Simulation summary

r²SCAN+rVV10 predicts that PtSe2 on GaS has a binding energy of 13.2 meV/Å², a spacing of 3.51 Å and an interface dipole of 0.0802 eV.

r²SCAN+rVV10 with HSE06 band edges predicts that C2/c BiVO4(010) with a Pmc2_1 AlInN2(010) [wurtzite (10-10)] overlayer has a valence offset (film less substrate) of 1.05 eV and a conduction offset (film less substrate) of 0.424 eV.

r²SCAN+rVV10 gives P6_3mc BeO(10-10) on top of R-3 MgPdF6(11-20), fit 3 a work of separation of 0.480 J/m², a shortest distance across of 1.67 Å and an interface dipole of -0.763 eV.

r²SCAN+rVV10 with HSE06 band edges gives C2/c SrSiO3(100) on I4/mmm Ba2HfS4(001), fit 2 a valence offset (film less substrate) of -2.35 eV and a conduction offset (film less substrate) of 2.49 eV.